Calculated properties

Task: estimate the r2SCAN result for the rubidium copper oxide RbCuO2 (space group Cmcm, No. 63).
Answer: calculated band-gap energy 1.32 eV

Task: estimate the r²SCAN+rVV10 result for Ca2BrCl3 (space group Pmn21, No. 31).
Answer: calculated band-gap energy 5.14 eV

Task: estimate the HSE06 result for alpha-mercury diiodide (space group P42/nmc, No. 137).
Answer: calculated band-gap energy 1.94 eV
When it is measured, the band gap is 2.15 eV (tetragonal).

Task: estimate the r2SCAN result for the lithium manganese phosphide LiMn3P2 (space group P-4m2, No. 115).
Answer: calculated band-gap energy 0.00 eV